Calculated properties

Task: estimate the rev-vdW-DF2 result for the band of the torsion of OH bonded to Si (mixed with the motion of the slab's own bonds; skeletal bend at Si bonded to four O; one mode per cell) at the reacting site after the step O-H* + SiMe3(NEt2) → O-SiMe2(NEt2)* + CH4 on amorphous SiO2 surface carrying 4.1 × 10¹⁴ OH/cm² (1.5 nm² cell) (remark: such values missed their lab check in r2SCAN+rVV10; one small patch, and a learned potential made the glass; the product may have lower forms; less sure, as it couples to atoms that were held).
Answer: harm. freq. 780 cm^-1